When a neutral Mn vacancy (next to 8 Al and 6 Mn) in Mn3FeAl4 [P4/mmm] (32-atom cell, from the pure elements) is calculated with PBEsol, the defect formation enthalpy ΔH<sub>f</sub> is 0.80 eV.
When a neutral missing O atom (site 1 of 3) in WTi<sub>3</sub>O<sub>8</sub> [Immm, no. 71] (36 atoms per supercell, pure elements as reference) is calculated with rMS-RPBEl (remark: doubtful: it includes the strain energy of another functional's geometry), the defect formation enthalpy ΔH<sub>f</sub> is 5.29 eV.
When a neutral missing Se atom (site 3 of 4) in PbCd<sub>5</sub>Se<sub>6</sub> [R3, no. 146] (24 atoms per supercell, pure elements as reference) is calculated with r2SCAN, the defect formation enthalpy ΔH<sub>f</sub> is 2.67 eV.
We ran r2SCAN+SOC on a neutral missing S atom (site 2 of 3) in NbWS<sub>3</sub>Te [Pm, no. 6] (36 atoms per supercell, pure elements as reference) (remark: doubtful: it includes the strain energy of another functional's geometry) and found that its defect formation enthalpy ΔH<sub>f</sub> is 2.98 eV.
We ran HSE06 on neutral Sb on the P site in Ga<sub>6</sub>P<sub>2</sub>As<sub>3</sub>Sb [Pmm2, no. 25] (24 atoms per supercell, pure elements as reference) (remark: doubtful: it includes the strain energy of another functional's geometry) and found that its defect formation enthalpy ΔH<sub>f</sub> is 0.87 eV.
When a neutral missing Zn atom in ordered Mg<sub>0.5</sub>Zn<sub>0.5</sub>Te [Pnma, no. 62] (32 atoms per supercell, pure elements as reference) is calculated with r2SCAN, the defect formation enthalpy ΔH<sub>f</sub> is 2.76 eV.
We ran TM on neutral H in an interstitial position in SnGe<sub>4</sub>Si<sub>9</sub> [R3m, no. 160] (42 atoms per supercell, pure elements as reference) (remark: doubtful: it includes the strain energy of another functional's geometry) and found that its defect formation enthalpy ΔH<sub>f</sub> is 1.10 eV.
We ran rev-vdW-DF2 on a neutral missing Sb atom (8-fold site) in SrZnSb<sub>2</sub> [P4/nmm, no. 129] (32 atoms per supercell, pure elements as reference) (remark: doubtful: it includes the strain energy of another functional's geometry) and found that its defect formation enthalpy ΔH<sub>f</sub> is 1.14 eV.
When a neutral missing Cu atom in CuInSn<sub>2</sub> [P4/mmm, no. 123] (32 atoms per supercell, pure elements as reference) is calculated with HSE06 (remark: doubtful: it includes the strain energy of another functional's geometry), the defect formation enthalpy ΔH<sub>f</sub> is -0.09 eV.
When a neutral missing Ti atom (site 3 of 3) in Ti<sub>4</sub>Ni<sub>2</sub>P<sub>3</sub> [Amm2, no. 38] (36 atoms per supercell, pure elements as reference) is calculated with LDA (remark: doubtful: it includes the strain energy of another functional's geometry), the defect formation enthalpy ΔH<sub>f</sub> is 3.18 eV.
We ran PBEsol on neutral Hf on the Fe site (site 2 of 3) in ScHf<sub>2</sub>Fe<sub>9</sub> [R-3m, no. 166] (36 atoms per supercell, pure elements as reference) (remark: doubtful: it relaxed to a cell whose proportions differ from the given one's by over 8%) and found that its defect formation enthalpy ΔH<sub>f</sub> is 0.56 eV.
When a neutral Cu vacancy (next to 10 Cu and 2 Mo) in MoCu5 [R-3c] (36-atom cell, Cu-rich) is calculated with r2SCAN, the defect formation enthalpy ΔH<sub>f</sub> is 1.03 eV.
When a neutral missing Pt atom (5-fold site) in La<sub>2</sub>Pt<sub>3</sub>NiAl<sub>4</sub> [P-4m2, no. 115] (30 atoms per supercell, pure elements as reference) is calculated with SCAN+rVV10 (remark: doubtful: it includes the strain energy of another functional's geometry), the defect formation enthalpy ΔH<sub>f</sub> is 4.02 eV.
When neutral Ge on the Ta site in Ta<sub>6</sub>AlGe [Pm-3, no. 200] (32 atoms per supercell, pure elements as reference) is calculated with r2SCAN, the defect formation enthalpy ΔH<sub>f</sub> is -0.11 eV.
We ran AM05 on a neutral missing Ga atom (site 4 of 6) in Ga<sub>6</sub>N<sub>5</sub>Sb [Pm, no. 6] (24 atoms per supercell, pure elements as reference) (remark: doubtful: it includes the strain energy of another functional's geometry) and found that its defect formation enthalpy ΔH<sub>f</sub> is 3.79 eV.
We ran PBEsol on a neutral B interstitial in TiTaCN [R3m] (28-atom cell, from the pure elements) and found that its defect formation enthalpy ΔH<sub>f</sub> is 3.51 eV.
When a neutral Al-on-As antisite (next to 3 Al and 1 In) in InAlPAs [R3m] (32-atom cell, from the pure elements) is calculated with r2SCAN (remark: doubtful), the defect formation enthalpy ΔH<sub>f</sub> is 3.44 eV.
When a neutral Cd self-interstitial in CdHg<sub>2</sub>S<sub>2</sub>Se [C2, no. 5] (24 atoms per supercell, pure elements as reference) is calculated with HSE06+D3(BJ) (remark: doubtful: it includes the strain energy of another functional's geometry), the defect formation enthalpy ΔH<sub>f</sub> is 1.33 eV.
When a neutral missing Sb atom (6-fold site) in MnSb<sub>4</sub>Se<sub>7</sub> [C2/m, no. 12] (36 atoms per supercell, pure elements as reference) is calculated with HSE06 (remark: not the ground state; doubtful: it includes the strain energy of another functional's geometry), the defect formation enthalpy ΔH<sub>f</sub> is 2.91 eV.
When neutral Sb on the Sn site in BaAu<sub>2</sub>SnSb [I-4m2, no. 119] (25 atoms per supercell, pure elements as reference) is calculated with r2SCAN, the defect formation enthalpy ΔH<sub>f</sub> is 0.07 eV.
We ran LDA on a neutral missing Rh atom in YRhAu<sub>2</sub> [P4/mmm, no. 123] (32 atoms per supercell, pure elements as reference) (remark: doubtful: it includes the strain energy of another functional's geometry) and found that its defect formation enthalpy ΔH<sub>f</sub> is 1.76 eV.
When a neutral Si-on-C antisite (site 1 of 4) in SnSi5C6 [Pmm2] (48-atom cell, from the pure elements) is calculated with r2SCAN, the defect formation enthalpy ΔH<sub>f</sub> is 3.95 eV.
When a neutral Se self-interstitial in Cd<sub>3</sub>Zn<sub>3</sub>S<sub>4</sub>Se<sub>2</sub> [P1, no. 1] (36 atoms per supercell, pure elements as reference) is calculated with r2SCAN+rVV10 (remark: doubtful: it includes the strain energy of another functional's geometry), the defect formation enthalpy ΔH<sub>f</sub> is 1.54 eV.
When a neutral S self-interstitial in Ti<sub>3</sub>InS<sub>6</sub> [P-3m1, no. 164] (30 atoms per supercell, pure elements as reference) is calculated with r2SCAN+rVV10 (remark: doubtful: the cells may differ in a second way, such as a distortion that only some of them made, so their differences needn't come from the stated change), the defect formation enthalpy ΔH<sub>f</sub> is -0.79 eV.